Calculated properties

Within r2SCAN+D4, tetragonal ThOSe (P4/nmm) is found to have a shear modulus of 66 GPa and a Young's modulus of 169 GPa.
hexagonal Hf3Os3GeAs2 (P-62m) was studied in DFT (r2SCAN), where its shear modulus equals 103 GPa and its Young's modulus equals 268 GPa.
tetragonal LiCuIn4 (I4/mcm) was studied in DFT (r2SCAN), where its shear modulus equals 10 GPa and its Young's modulus equals 28 GPa.
Within r2SCAN+U, monoclinic Ca2V3O8 (C2/m) is found to have a shear modulus of 58 GPa and a Young's modulus of 151 GPa.
tetragonal TiMnPt2 (P4/mmm) was studied in DFT (r2SCAN), where its shear modulus equals 96 GPa and its Young's modulus equals 245 GPa.
Within DFT (r2SCAN), cubic Sc4RuCu3 (Im-3m) is found to have a shear modulus of 47 GPa and a Young's modulus of 123 GPa.
Within DFT (r2SCAN), full-Heusler ScNi2In is found to have a shear modulus of 59 GPa and a Young's modulus of 155 GPa.
Within DFT (r2SCAN), NaSmO2 (R-3m) is found to have a shear modulus of 50 GPa and a Young's modulus of 125 GPa.
cubic Sr6NbO8 (Fm-3m) was studied in DFT (r2SCAN), where its shear modulus equals 57 GPa and its Young's modulus equals 142 GPa.
tetragonal LiAu6Zn2 (P42/mnm) was studied in DFT (r2SCAN), where its shear modulus equals 22 GPa and its Young's modulus equals 64 GPa.
CrGe15Te8Se8 (P1) was studied in DFT (r2SCAN), where its shear modulus equals 21 GPa and its Young's modulus equals 49 GPa.
tetragonal Ca47TiSn16O16 (I4/mmm) was studied in DFT (r2SCAN), where its shear modulus equals 51 GPa and its Young's modulus equals 119 GPa.
Within DFT (r2SCAN), rhombohedral NaLuO2 (R-3m) is found to have a shear modulus of 66 GPa and a Young's modulus of 163 GPa.
tetragonal FeCrTeO6 (P42nm) was studied in DFT (r2SCAN), where its shear modulus equals 105 GPa and its Young's modulus equals 270 GPa.
Li2Pd5Si (Cmcm) was studied in DFT (r2SCAN), where its shear modulus equals 33 GPa and its Young's modulus equals 92 GPa.
rhombohedral HgCd4S5 (R3m) was studied in DFT (r2SCAN), where its shear modulus equals 17 GPa and its Young's modulus equals 45 GPa.
Within DFT (r2SCAN), tetragonal Nb4MoSn2Si (I4/mcm) is found to have a shear modulus of 87 GPa and a Young's modulus of 224 GPa.
orthorhombic V4BC2 (Cmcm) was studied in DFT (r2SCAN), where its shear modulus equals 164 GPa and its Young's modulus equals 410 GPa.
rhombohedral LiSc2O (R-3m) was studied in DFT (r2SCAN), where its shear modulus equals 36 GPa and its Young's modulus equals 89 GPa.
Cu8NiV7O32 (Cm) was studied in r2SCAN+U+rVV10, where its shear modulus equals 45 GPa and its Young's modulus equals 111 GPa.
Within DFT (r2SCAN), Mg2SnS4 (Pnma) is found to have a shear modulus of 29 GPa and a Young's modulus of 73 GPa.
Within r2SCAN+rVV10, orthorhombic CuIn2AsTe2 (Imm2) is found to have a shear modulus of 22 GPa and a Young's modulus of 57 GPa.
monoclinic LaZnC (C2/m) was studied in DFT-PBEsol, where its shear modulus equals 17 GPa and its Young's modulus equals 47 GPa.
Within r2SCAN+rVV10, monoclinic CuGa2AsTe2 (Cm) is found to have a shear modulus of 32 GPa and a Young's modulus of 83 GPa.
monoclinic Ti15VSi16 (Cm) was studied in DFT (r2SCAN), where its shear modulus equals 106 GPa and its Young's modulus equals 260 GPa.
Within DFT (r2SCAN), B2 LaMg (Pm-3m) is found to have a shear modulus of 21 GPa and a Young's modulus of 52 GPa.
Within DFT (r2SCAN), monoclinic Ni3RuSi4 (Pm) is found to have a shear modulus of 108 GPa and a Young's modulus of 275 GPa.
monoclinic La4AuBr5 (C2/m) was studied in r2SCAN+rVV10, where its shear modulus equals 12 GPa and its Young's modulus equals 30 GPa.
Within r2SCAN+rVV10, Zn3BeTe4 (I-42m) is found to have a shear modulus of 29 GPa and a Young's modulus of 73 GPa.
triclinic Ca4HfN4 (P-1) was studied in DFT (r2SCAN), where its shear modulus equals 45 GPa and its Young's modulus equals 115 GPa.
Within r2SCAN+rVV10, monoclinic BiSb3Te6 (Cm) is found to have a shear modulus of 19 GPa and a Young's modulus of 48 GPa. Experimentally, Bi0.5Sb1.5Te3 (alloy, R-3m) has a shear modulus of 21.1 GPa (initial sample before powdering, 4 mass% excess Te, ultrasonic) and a Young's modulus of 51 GPa (polycrystal, melt spun, plasma activated sintered, pulse-echo).
orthorhombic Ag4Al3 (Immm) was studied in DFT (r2SCAN), where its shear modulus equals 38 GPa and its Young's modulus equals 102 GPa.